Simulation summary

## cubic PbTiO3 (space group Pm-3m), started as Pmmm
DFT-PBE results
energy relative to the Pm-3m structure: 0.00 meV/atom

## YAlO3 (space group R-3c)
DFT-PBE results
energy relative to the Pm-3m structure: -107.5 meV/atom

## cubic ZrBaO3, P4mm symmetry prior to optimization
rigid-ion Morse (force field) results
energy relative to the Pm-3m structure: 0.00 meV/atom

## SnSrO3 (space group P4/mbm, #127)
DFT-PBE results
energy relative to the Pm-3m structure: -29.84 meV/atom

## SrZrO3 (space group Imma)
DFT (LDA) results
energy relative to the Pm-3m structure: -58.84 meV/atom

## body-centered cubic Sn
DFT-r2SCAN results
remark: doubtful: it includes the strain energy of another functional's geometry
energy relative to the Pm-3m structure: 112.8 meV/atom

## BiAg3 (space group P-6m2, #187)
PET-OMAD-S (machine-learned potential) results
energy relative to the Pm-3m structure: 118.8 meV/atom

## PbHfO3 (space group P4mm)
DFT-r2SCAN results
energy relative to the Pm-3m structure: -30.44 meV/atom

## BaTiO3 (space group Amm2)
DFT-PBE results
energy relative to the Pm-3m structure: -12.89 meV/atom

## WO3 (space group P4/nmm, #129)
DFT-r2SCAN results
remark: doubtful: it includes the strain energy of another functional's geometry
energy relative to the Pm-3m structure: -35.69 meV/atom

## GaSb
PET-MAD-S 1.6 (machine-learned potential) results
energy relative to the Pm-3m structure: -514.2 meV/atom

## S (space group P3_121, #152)
PBE+D4 results
energy relative to the Pm-3m structure: -422.2 meV/atom